{"compound": "K2Pb3P", "space_group": "R-3m, no. 166", "method": "PET-OMat-S (machine-learned potential)", "remark": "doubtful: it relaxed to a cell whose proportions differ from the given one's by over 8%", "incompressibility [GPa]": 26}
{"compound": "HfCoNiSi2 (010)", "space_group": "C2/m, no. 12", "system": "3.7 Å film", "method": "WC", "remark": "doubtful", "electronic density of states near the Fermi level (within about 0.2 eV) [states/eV per atom]": 0.757}
{"compound": "MgGeO3 (001)", "space_group": "C2/m, no. 12", "system": "11.9 Å film", "method": "PBE", "IP [eV]": 7.1}
{"compound": "Pb4SeS3", "space_group": "Pm-3m", "system": "neutral Se vacancy, 32-atom cell", "method": "PBE", "remark": "doubtful: the moment doesn't fit the electron count, so bands are partly filled on this k-mesh", "cell spin magnetic moment [μ_B]": 0.747, "maximum local spin moment [μ_B]": 0.037}